DFT results

crystal, space group, method, ⟨m_h*⟩ [m_e]
Ge4Te3Se, R3m, "r2SCAN+rVV10, averaged at 300 K", 0.20
monoclinic NbGaSr₂O₆, "C2/m, No. 12", "r2SCAN+rVV10, averaged at 300 K", 1.87